1. monoclinic hafnia (P2_1/c, #14), tin-carbon pair (Sn_Hf–C_O), on the O site with 3 Hf neighbours at a mean 2.08 Å, net spin 0 μB at charge +2 and 1 μB at charge +1, in a metastable form at charge +2: DFT-r2SCAN (remark: a lower electronic state was found; one charge is never the lowest (negative U); such energies were too low in their lab check) photon energy of vertical emission on electron capture at charge +2, if radiative 1.72 eV, vertical optical ionization energy, electron to the conduction band, initial charge state +1 4.22 eV
2. ZB gallium arsenide, vacancy-gallium pair (V_As–Ga_As), net spin 1 μB at charge -2 and 0 μB at charge -3, in a metastable form at charge -2: HISS (remark: one charge is never the lowest (negative U); the same atoms are lower as another defect; such values missed their lab check) photon energy of vertical emission on electron capture at charge -2, if radiative 0.33 eV, vertical optical ionization energy, electron to the conduction band, initial charge state -3 0.82 eV, vertical emission energy for radiative capture of a hole by the defect in charge state -3 0.89 eV, vertical optical ionization energy, hole to the valence band, initial charge state -2 1.39 eV
3. alpha-aluminum oxide, vacancy-germanium pair (V_O–Ge_Al), net spin 0 μB at charge +3 and 1 μB at charge +2, in a metastable form at charge +3: DFT-r2SCAN (remark: one charge is never the lowest (negative U); the pair isn't bound at some charges; such energies were too low in their lab check) photon energy of vertical emission on electron capture at charge +3, if radiative 4.08 eV, vertical optical ionization energy, hole to the valence band, initial charge state +3 3.07 eV
4. 4H-silicon carbide, vacancy-sulfur pair (V_Si–S_C), on the hexagonal site of Si and the quasi-cubic site of C, net spin 1 μB at charge +1 and 2 μB at charge 0: DFT-r2SCAN (remark: the spin is unsure; may be a broken-symmetry spin state; such energies were too low in their lab check) photon energy of vertical emission on electron capture at charge +1, if radiative 1.42 eV, vertical optical ionization energy, electron to the conduction band, initial charge state 0 1.96 eV, vertical emission energy for radiative capture of a hole by the defect in charge state 0 0.65 eV, vertical optical ionization energy, hole to the valence band, initial charge state +1 1.19 eV